| Formula | Symmetry | Functional | Result |
|---|---|---|---|
| (100) Ge15 O32 Pb1 surface | Cmmm | r2SCAN | γ_surf 1.17 J/m2 |
| CaO(100)/SiC(110) [F-43m] | - | r2SCAN+rVV10 | W_sep 1.21 J/m2; minimum interfacial distance 1.69 Å; interfacial dipole -2.92 eV |